Simulation summary

* tetragonal Ni$_{2}$Be [I4/mmm]: r2SCAN bulk modulus 205 GPa
* Au7ZnAl2 [I4/mmm]: r2SCAN bulk modulus 127 GPa
* Hf$_{2}$SnC MAX phase [P6$_{3}$/mmc]: PBEsol bulk modulus 149 GPa; vs measured: bulk modulus 169 GPa (MAX phase)
* triclinic CsSnSe$_{3}$ [P-1]: r2SCAN+rVV10 bulk modulus 22 GPa
* hexagonal CdTi$_{4}$N$_{3}$ [P6$_{3}$/mmc]: r2SCAN bulk modulus 190 GPa
* rhombohedral Pa$_{2}$CCl$_{2}$ [R-3m]: r2SCAN+D4 bulk modulus 40 GPa
* monoclinic LiMoO$_{3}$ [Cc]: r2SCAN+U bulk modulus 138 GPa
* Ca4Se3 [R-3m]: r2SCAN bulk modulus 40 GPa
* Ba5Sb2O2 [C2/m]: r2SCAN bulk modulus 31 GPa
* hexagonal MnNiAs [P-62m]: r2SCAN bulk modulus 118 GPa
* Pd4Cu5Al [P-1]: r2SCAN+rVV10 bulk modulus 179 GPa
* triclinic ScV$_{2}$O$_{6}$ [P1]: r2SCAN+U bulk modulus 87 GPa
* cubic FeNi$_{7}$ [Fm-3m]: r2SCAN bulk modulus 215 GPa
* tetragonal TaRh$_{4}$Al$_{5}$ [P4/mmm]: r2SCAN bulk modulus 202 GPa
* HoCo4Ni [P-6m2]: r2SCAN bulk modulus 156 GPa
* orthorhombic Ba$_{2}$Ag$_{5}$Al$_{5}$ [Amm2]: r2SCAN bulk modulus 62 GPa
* MAB phase Mn$_{2}$AlB$_{2}$: r2SCAN bulk modulus 138 GPa
* rhombohedral HgMnCl$_{4}$ [R-3m]: r2SCAN+rVV10 bulk modulus 23 GPa
* Cr2Ir [Fd-3m]: r2SCAN bulk modulus 310 GPa
* cubic BaOsGa$_{3}$ [Pm-3m]: r2SCAN bulk modulus 91 GPa
* orthorhombic ScTaC [Pmmn]: r2SCAN bulk modulus 135 GPa
* tetragonal KCuSn$_{3}$ [I4mm], spin polarization neglected: r2SCAN+rVV10 bulk modulus 49 GPa
* cubic Tl$_{3}$TaSe$_{4}$ [I-43m]: r2SCAN bulk modulus 23 GPa
* CaAl2Si2 [P-3m1]: r2SCAN bulk modulus 67 GPa
* tetragonal Fe$_{4}$Al$_{3}$ [I4/mmm]: r2SCAN bulk modulus 142 GPa
* tetragonal CsNa$_{3}$Li$_{12}$Si$_{4}$O$_{16}$ [I4/m]: r2SCAN bulk modulus 77 GPa
* K2HgGeTe4 [I-42m]: r2SCAN+rVV10 bulk modulus 22 GPa
* W15FeB16 [C2]: r2SCAN bulk modulus 350 GPa
* monoclinic Sc$_{3}$Hf$_{4}$N$_{8}$ [C2/m]: r2SCAN bulk modulus 221 GPa
* orthorhombic Cs$_{2}$Sn$_{2}$O$_{3}$ [Pnma]: r2SCAN bulk modulus 15 GPa
* tetragonal CaAg$_{2}$Au [I4/mmm]: r2SCAN bulk modulus 73 GPa
* Ca3CoScO6 [R-3c]: r2SCAN bulk modulus 143 GPa